{"formula": "ordered Hf₂Sn₀.₅Ge₀.₅", "sg": "#124", "case": "Hᵢ× center, 24 atoms per supercell", "xc": "HSEsol", "density of states within about 0.4 eV of the Fermi energy [states/eV per atom]": 0.298}
{"formula": "Ag₃GeS₄(010) surface", "sg": "#31", "case": "13.6 Å slab", "xc": "HSE06", "work function [eV]": 6.38}
{"formula": "AgCuIn₄", "sg": "#69", "case": "Co_Cu center, 1 out of 4", "xc": "HSE03", "density of states within about 0.4 eV of the Fermi energy [states/eV per atom]": 0.377}
{"formula": "Mg2PtPd", "sg": "Cmmm", "case": "Au substituting for Pt, 12.5% Au", "xc": "PBEsol", "density of states within about 0.4 eV of the Fermi energy [states/eV per atom]": 0.258}
{"formula": "FeAlGe", "sg": "#131", "xc": "PBEsol", "elastic stiffness coefficient c33 [GPa]": 351.7, "elastic stiffness coefficient c44 [GPa]": 74.52, "Poisson's ratio from the Hill-averaged bulk and shear moduli": 0.258}
{"formula": "ZrIr₆Al₅(010) surface", "sg": "#65", "case": "6.3 Å slab", "xc": "LDA", "density of states within about 0.2 eV of the Fermi energy [states/eV per atom]": 0.783}
{"formula": "Zr₂TiSiO₈", "sg": "#6", "xc": "WC", "remark": "doubtful: it includes the strain energy of another functional's geometry", "enthalpy of mixing ΔH_mix from the Pmn21 end members ZrTiO₄ and ZrSiO₄ [meV/atom]": 0.766}
{"formula": "Ti₅Cr₂C₂N₅", "sg": "#160", "xc": "PBEsol", "density of states within about 0.4 eV of the Fermi energy [states/eV per atom]": 0.454, "spin polarization ratio near the Fermi energy [%]": 18.43, "largest local magnetic moment (spin contribution) [Bohr magnetons]": 1.933}